{"formula": "amorphous oxide with a metal composition of In:Ga:Zn = 5:1:6", "case": "O atom (bonded to 3 In and 1 Zn; 3.59 Å from the defect) at interstitial H (charge -1; as a hydroxyl; nearest metals Zn at 2.5 Å, In at 2.6 Å, In at 2.6 Å, Ga at 2.7 Å and Zn at 2.9 Å)", "xc": "DFT-r2SCAN", "remark": "not checked against measurements; a learned potential made the glass; it may ionize in a larger cell; metals trap two of the electrons, and in HSE06 such forms are almost never as stable as charge +1; without the cell's charged background, about 0.2 eV higher per unit of positive charge; with the core hole its sign may differ", "initial-state ΔBE(O 1s) vs. the O mean in the defect-free film [eV]": 0.30, "defect-induced initial-state shift in the O 1s binding energy of the same atom [eV]": -0.02}
{"formula": "Mo(110), with half a layer of O in threefold hollows (2×1)", "case": "C atom (bonded to 3 H and N; C-N 1.48 Å; one of 5 alike) of intact adsorbed HfCp(NMe2)3, coverage 0.89 per nm²", "xc": "PBEsol ΔSCF on r2SCAN+rVV10 geometries", "remark": "not checked against measurements; at best metastable, as a reacted form is lower", "ΔEB(C 1s) relative to gas-phase CpHf(NMe2)3 (C bound to 3 H and N), with Φ of the adsorbate-free surface added to the adsorbate's EB [eV]": -0.47}
{"formula": "amorphous InGaZnO4", "case": "O atom (bonded to 1 Ga and 2 Zn at 1.83 to 2.05 Å), defect-free, quenched sample 6", "xc": "LAK on r2SCAN geometries", "remark": "such values missed their lab check; a learned potential made the glass", "¹⁷O C_Q [MHz]": 3.56}
{"formula": "amorphous oxide with a metal composition of In:Ga:Zn = 10:1:1", "case": "Ga atom (bonded to 4 O; 2.92 Å from the defect) at interstitial H (charge -1; as H on metal; nearest metals In at 1.8 Å, In at 2.1 Å, Ga at 2.9 Å, In at 3.6 Å and In at 3.7 Å)", "xc": "HSE06 on r2SCAN geometries", "remark": "such values missed their lab check; a learned potential made the glass; usually not the lowest form at this charge", "gallium-71 quadrupolar coupling C_Q [MHz]": 22.4}
{"formula": "aqueous half-reaction [MoOF(OH)3]⁻ + H2O + e⁻ ⇌ [MoF(OH)5]²⁻", "xc": "ωB97M-V/SMD//B3LYP-D4 with 12 explicit outer waters", "remark": "the method's mean absolute error on like measurements is 0.19 V", "E° vs SHE [V]": -0.75}
{"formula": "reaction Co(EtCp)* + H* → Co* + EtCpH* on Co(0001)", "case": "EtCpH: 1-ethylcyclopentadiene", "xc": "harmonic transition-state theory on rev-vdW-DF2", "remark": "this method missed its lab check on barriers; only an estimate, as no saddle converged", "200 °C forward rate constant per site at unit coverages, log10(k/s⁻¹)": -9.2, "300 °C forward rate constant per site at unit coverages, log10(k/s⁻¹)": -5.5, "400 °C forward rate constant per site at unit coverages, log10(k/s⁻¹)": -2.8, "lg(k_rev/s⁻¹) at 300 °C, site-normalised, unit coverages": 2.6}
{"formula": "MoOCl4 adsorbed on Si(100)-(2×1), with one Cl on each dimer atom", "case": "coverage 0.85 per nm², intact", "xc": "RPBE-D3//r2SCAN+rVV10", "remark": "not checked against measurements; the gap nearly closes, so it's sensitive to the cell and method", "adsorption energy E_ads (negative = exothermic) [eV]": -0.39}
{"formula": "α-cristobalite SiO₂(101) slab with a surface concentration of 4.9 F atoms per nm²", "case": "etch step F2(g) → 2 F (near the surface, with no covalent bond to it), with none of the surface's bonds parted, where F isn't free, but shares its unpaired electron with O, 2.0 Å away (the first reaction of F2 near the Si-O back bond of (*O)SiF3; once the site has reacted with 2 HF), 1.63 nm² cell", "xc": "r2SCAN+rVV10", "remark": "not checked against measurements", "energy of adsorption before the reaction step (negative if bound) [eV]": -0.18, "reaction energy ΔEr from the isolated reactants to the product [eV]": 0.70}